DFT results

Formula & Space group & Functional & Result \\
\hline
IrRuTiMg & F-43m & PBEsol & elastic constant C44 94.40 GPa; Poisson's ratio (Hill average) 0.303; longitudinal speed of sound in a polycrystal 5.499 km/s; transverse speed of sound in a polycrystal 2.922 km/s; elastic Debye temperature 400.2 K \\
BeCdSi2P4 & I-4 & r2SCAN & hole mass (harmonic mean over directions) 0.322 m_e; highest zone-centre vibration of the computed cell 519.1 cm⁻¹ \\